DFT-r2SCAN gives Zr5Te4(310) surface (I4/m, No. 87) (outermost layer Te (out of ZrTe), subsurface Zr, Te, Zr (out of ZrTe) and Zr) a γ_surf of 0.67 J/m².

DFT-r2SCAN gives the (111) surface of NiRhAs (P4/nmm) (ending in As over Rh) a γ_surf of 1.38 J/m².

r²SCAN+rVV10 gives Sr3Se2S(001) surface (Immm, No. 71) (outermost layer Se, subsurface Sr) a γ_surf of 0.91 J/m².

DFT-r2SCAN gives MgB4O7(210) surface (Cmcm, No. 63) (outermost layer BO (out of B3O6), subsurface BO, B2O5 (out of B3O6) and Mg) a γ_surf of 0.92 J/m².